Calculated properties

Crystal & Case & Method & Remark & Binding energy per atom against isolated adatoms (positive if bound) [eV] & Binding energy per atom against free atoms (positive if bound) [eV] & Energy to split into adsorbed clusters of 4 and 2 atoms [eV] \\
\hline
6-atom Al cluster on CH₃-terminated Si(111), with one CH₃ per top-layer Si atom & putative global minimum, unreacted with the surface & HSE06+D3(BJ)//r2SCAN+rVV10 & the same calculation in r2SCAN+rVV10 missed its lab check & 1.73 & 2.08 & 3.66 \\
a 6-atom Ta cluster on monolayer 1T-HfS2 & lowest form found, unreacted with the surface & HSE06+D3(BJ)//r2SCAN+rVV10 & the same calculation in r2SCAN+rVV10 missed its lab check; rests on an intact structure that is metastable against reacting with the surface & 0.76 & 5.97 & 4.24 \\